DFT results

Within DFT-HSE06, a regular O atom (as a self-trapping site) near the interface of amorphous HfO2 on amorphous InGaZn4O7 (3.6 Å into the amorphous HfO2 from interface 2, at a site bonded to 3 Hf) (remark: one site in one model; this method missed its lab check) is found to have a +1/0 trap level above the valence band edge of amorphous InGaZn₄O₇ of 1.01 eV, an EC − Et (+1/0, a-InGaZn₄O₇) of 1.46 eV, a +1/0 trap level above the valence band edge of amorphous HfO₂ of 0.92 eV and an EC − Et (+1/0, a-HfO₂) of 4.63 eV.
Within HISS, C on O's site with added H near the interface of amorphous Al2O3 on amorphous InGaZn4O7 (0.3 Å into the amorphous Al2O3 from interface 1) (remark: one site in one model; the same calculation in HSE06 missed its lab check) is found to have a +1/-1 trap level above the valence band edge of amorphous InGaZn₄O₇ of 2.83 eV.